Pd4Ni2Ge2Si (space group Amm2), (010) surface, 5.4 Å film / HISS / WF: 4.68 eV
HgAg2SiOTeSe2 (space group Cm) / r2SCAN / average volume per atom: 24.3 Å^3/atom
(010)-oriented CuLaCaTe3 surface (space group P21/m), 6.4 Å film / r²SCAN+rVV10 / surface formation energy: 0.81 J m⁻²
(010)-oriented ordered InAs0.2Sb0.8 surface (space group Cm), 6.8 Å film / r2SCAN / mean nearest-neighbour (NN) spacing: 2.756 Å / extent of the slab's atomic coordinates along the surface normal: 5.196 Å / shortest nearest-neighbor distance: 2.623 Å
KP2BiS6 (space group P21), neutral vacant P site (site 2 of 2), 40-atom cell / HSE06 / mean radial shift ⟨Δr⟩ of the defect's first neighbours (negative if inward): -0.388 Å / maximum host-atom displacement: 1.583 Å
(100)-oriented SnNb5 surface (space group Cmmm), 9.2 Å film / AM05 (remark: doubtful: it includes the strain energy of another functional's geometry) / surface formation energy: 2.24 J m⁻²
RbCl2 (space group I4/mmm) / HSE06 / calculated energy gap: 4.25 eV
(010)-oriented Zn4Au2Mg3 surface (space group C2/m), 8.5 Å film / PBEsol (remark: doubtful) / D(E) averaged from about 0.2 eV below to about 0.2 eV above E_F: 0.460 states/eV per atom